## Zr4AgZn (P4/mmm, tetragonal)
DFT (r2SCAN) results
volume per atom: 20.8 Å^3/atom

## tetragonal H6PNO4, Si incorporated on the P sublattice (SiP), 1 in 4
DFT-PBEsol results
remark: doubtful: the cell's symmetry or starting geometry may have kept it from a lower structure
largest on-site spin moment: 0.103 μB

## ScAlGe(010) surface (Cmcm, orthorhombic), 19.6 Å film
DFT-PBEsol results
surface energy per unit area: 1.40 J m-2

## lead hexafluorozirconate(110) surface (Cmme, orthorhombic), 6.2 Å film
vdW-DF-C09 results
VBM depth below vacuum: 8.11 eV

## lanthanum(III) selenide(100) surface (P2_1/m, monoclinic), 8.2 Å film
DFT (r2SCAN) results
computed minimum direct band gap: 1.897 eV
experimental value: bulk La2Se3 (I-43d): band gap = 2.3 eV

## Pt2NiCu2Al7 (Cm, monoclinic)
rMS-RPBEl results
electronic DOS in a window of about ±0.4 eV centered on the Fermi energy: 0.409 states/eV per atom

## MnIn2HfO6 (R3, rhombohedral), neutral In-site vacancy (VIn) (site 2 of 2), 40-atom cell
DFT (r2SCAN) results
net spin magnetic moment per cell: 17 μB
largest on-site spin moment: 4.528 μB

## Hf2Ni4ZnGa, thin (10-10)-oriented layer, about 10 Å thick
hybrid DFT (HSE06) results
E_vac − EF: 3.75 eV

## Mg2Au3Ag4(001) surface (C2/m, monoclinic), 8.1 Å film
PET-OMat-S (machine-learned potential) results
surface energy per unit area: 0.94 J m-2

## ordered BeHg0.5Zn0.5S2 (Cm, monoclinic)
hybrid DFT (HSE06) results
computed band gap: 2.82 eV

## AgGa3Al (P6_3mc, hexagonal), neutral Ga-site vacancy (VGa) (next to 3 Ag and 9 Ga), 40-atom cell
DFT-PBEsol results
electronic DOS in a window of about ±0.4 eV centered on the Fermi energy: 0.351 states/eV per atom

## KSrBr3(110) surface (Cmcm, orthorhombic), 12.6 Å film
DFT-PBEsol results
surface energy per unit area: 0.28 J m-2